DFT results

Compound	Case	Functional	Remark	net Nb loading per cycle at T = 200 °C [atoms/nm²]	net Si loading per cycle at T = 200 °C [atoms/nm²]
NbSi$_{2}$-on-NbSi$_{2}$(10-12) thermal ALD (Si termination, Nb(N(CH$_{3}$)$_{2}$)5 first, SiH$_{3}$N(CH$_{3}$)$_{2}$ second)	doses: 10 Pa for 2 s then 100 Pa for 10 s, with 5 s purges	a mean-field microkinetic model on optB88-vdW//rev-vdW-DF2 (worse than guessing on published processes)	this model missed its lab check; growth from the precursor alone may be false; the model has no sink for the precursor's carbon, so any that stays limits growth; saturation is unsure, as dense layers rebuild the surface; no growth of NbSi2, with solid SiC favoured; that may be false, as this functional puts deposition too far uphill	0.00	0.00